DFT results

When HfI4 adsorbed on amorphous Al2O3 with 7.2 OH per nm² (coverage 0.90 per nm², intact) is calculated with r²SCAN+rVV10 (remark: one small patch, and a learned potential made the glass; the surface is metastable, as it has a lower form; a bond of the surface opens), the shortest I-Al bond length between adsorbate and surface is 2.81 angstrom, the shortest Hf-O bond length between adsorbate and surface is 2.16 angstrom, the shortest hydrogen bond donated by surface O-H groups, H···I distance is 2.56 angstrom and the maximum adsorption-induced Hf–I bond length change is 0.273 angstrom.